crystal & symmetry & theory & result & lab value \\
\hline
SrN2O6 & Pa-3 & r2SCAN shifted to the HSE06 gap & n_∞ 1.64; electronic dielectric constant 2.69; n at 589 nm 1.66; Abbe value 41; direct absorption onset at α = 1 μm⁻¹ 5.88 eV; calculated optical absorption onset relative to E_g 0.00 eV & refractive index 1.5878 (cubic, at 589 nm), electronic permittivity 2.46 \\
ZnGdCsTe2Se & Cmcm & r2SCAN+rVV10 shifted to the HSE06 gap & n_∞ 2.51; electronic dielectric constant 6.28; n at 589 nm 2.81; zero-frequency electronic birefringence Δn(0) 0.119; Δn(589 nm) 0.327; direct absorption onset at α = 1 μm⁻¹ 2.24 eV & - \\
Pb3PoO4Br2 & Amm2 & r2SCAN shifted to the HSE06 gap & n_∞ 2.33; electronic dielectric constant 5.44; n at 589 nm 2.45; zero-frequency electronic birefringence Δn(0) 0.126; Δn(589 nm) 0.142; Abbe value 15 & - \\
BiSbCl & C2/m & r2SCAN shifted to the HSE06 gap + SOC & n_∞ 4.01; electronic dielectric constant 16.0; n at 589 nm 4.01; zero-frequency electronic birefringence Δn(0) 0.958; Δn(589 nm) 0.573; direct absorption onset at α = 1 μm⁻¹ 0.66 eV & - \\